DFT results

[r2SCAN meta-GGA] Lu2MgS4 (Fd-3m): valence-band separation Ev1 − Ev2 = 0.00 eV